Calculated properties

r²SCAN predicts that Ga4GeBi2Se (I-42m) has a density of 6.331 g/cm³, a mean distance to the nearest neighbour of 2.552 Å, a lattice constant a of 6.050 Å, a lattice constant c of 12.16 Å and a mean distance from the Bi site to its 4 nearest neighbours of 2.700 Å.